Computed values

diffusion of the pair of substitutional Mg and a vacancy on Cu sites along the (211) twin boundary in θ-CuAl2 | RPBE (remark: not checked against measurements; the defect's lowest form includes an antisite, and might come apart) | E_seg relative to the same defect in bulk CuAl2 (negative = bound): -0.83 eV